Computed values

At the r²SCAN level, Ba₂Pt₄In₃Sn (P-4m2) shows a maximum ρλ over the transport axes of 45.5 ×10⁻¹⁶ Ω m².